First-principles data

Crystal; System; Theory; Remark; Result
clean β-Ga2O3 (010) surface; ordered monolayer of the alcohol C4H10O (R-OH → RO* + H*, R = butyl, H* on a surface anion), packing density 2.91 molecules/nm², 2 per supercell; r2SCAN+rVV10 on rev-vdW-DF2 geometries; "this kind of calculation missed its lab check; such changes were mostly too negative"; work function shift ΔΦ on coating (vacuum-level step, excluding band bending) -1.42 eV
pristine (111) facet of Al; ordered monolayer of the carboxylic acid C9H18O2 (R-COOH → RCOO* + ½ H2, R = octyl), packing density 4.84 molecules/nm², 1 per supercell; BEEF-vdW on rev-vdW-DF2 geometries; "this kind of calculation missed its lab check; such changes were mostly too negative; a thicker slab binds a little more weakly"; ΔΦ -1.84 eV
clean rutile SnO2(110); ordered monolayer of the phosphonic acid C7H9O3P (R-PO(OH)2 → RPO3H* + H*, R = benzyl, H* on a surface anion), packing density 2.33 molecules/nm², 1 per supercell; r2SCAN+rVV10 on rev-vdW-DF2 geometries; "this kind of calculation missed its lab check; sensitive to the slab's thickness; such changes were mostly too negative; protons moved, so the layer isn't quite the equation's product"; work function shift ΔΦ on coating (vacuum-level step, excluding band bending) -0.97 eV
pristine (100) facet of Cu; ordered monolayer of the carboxylic acid C12H22O2 (R-COOH → RCOO* + ½ H2, R = undec-10-enyl), packing density 3.94 molecules/nm², 1 per supercell; rev-vdW-DF2; "this kind of calculation missed its lab check; such changes were mostly too negative"; ΔΦ -0.48 eV
pristine (0001) facet of Co; ordered monolayer of the carboxylic acid C7HF5O2 (R-COOH → RCOO* + ½ H2, R = pentafluorophenyl), packing density 3.81 molecules/nm², 2 per supercell; BEEF-vdW on rev-vdW-DF2 geometries; "this kind of calculation missed its lab check; such changes were mostly too negative"; ΔΦ 0.35 eV
bare Pt(111); ordered monolayer of the phosphonic acid C12H27O3P (R-PO(OH)2 → RPO3H* + ½ H2, R = dodecyl), 3.75 molecules per nm², 1 per cell; optB88-vdW on rev-vdW-DF2 geometries; "this kind of calculation missed its lab check; such changes were mostly too negative; noisy by about 0.05 eV"; ΔΦ -1.76 eV
clean GaN(10-10) surface; ordered monolayer of the thiol C6H5F9S (R-SH → RS* + H*, R = 1H,1H,2H,2H-perfluorohexyl, H* on a surface anion), packing density 2.03 molecules/nm², 1 per supercell; BEEF-vdW on rev-vdW-DF2 geometries; "this kind of calculation missed its lab check; such changes were mostly too negative"; work function shift ΔΦ on coating (vacuum-level step, excluding band bending) 0.70 eV
clean wurtzite ZnO(10-10); ordered monolayer of the thiol C12H23F3S (R-SH → RS* + H*, R = 12,12,12-trifluorododecyl, H* on a surface anion), packing density 2.98 molecules/nm², 1 per supercell; r2SCAN+rVV10 on rev-vdW-DF2 geometries; "this kind of calculation missed its lab check; such changes were mostly too negative"; work function shift ΔΦ on coating (vacuum-level step, excluding band bending) -0.50 eV
pristine (111) facet of Ni; ordered monolayer of the phosphonic acid C6H7O3P (R-PO(OH)2 → RPO3H* + ½ H2, R = phenyl), packing density 4.81 molecules/nm², 2 per supercell; BEEF-vdW on rev-vdW-DF2 geometries; "this kind of calculation missed its lab check; such changes were mostly too negative"; ΔΦ -1.39 eV
pristine (111) facet of Ir; ordered monolayer of the alcohol C12H26O (R-OH → RO* + ½ H2, R = dodecyl), packing density 5.24 molecules/nm², 1 per supercell; r2SCAN+rVV10 on rev-vdW-DF2 geometries; "this kind of calculation missed its lab check; such changes were mostly too negative"; ΔΦ -1.16 eV
bare Mo(110); ordered monolayer of the carboxylic acid C7H5F9O2 (R-COOH → RCOO* + ½ H2, R = 1H,1H,2H,2H-perfluorohexyl), 3.58 molecules per nm², 1 per cell; optB88-vdW on rev-vdW-DF2 geometries; "this kind of calculation missed its lab check; such changes were mostly too negative; noisy by about 0.05 eV; a carboxylate has bent over, and binds through its carbon too"; ΔΦ 0.87 eV
bare tetragonal SrTiO3(001), SrO-ended; ordered monolayer of the carboxylic acid C19H38O2 (R-COOH → RCOO* + H*, R = octadecyl, H* on a surface anion), packing density 4.95 molecules/nm², 3 per supercell; r2SCAN+rVV10 on rev-vdW-DF2 geometries; "this kind of calculation missed its lab check; such changes were mostly too negative"; work function shift ΔΦ on coating (vacuum-level step, excluding band bending) 2.20 eV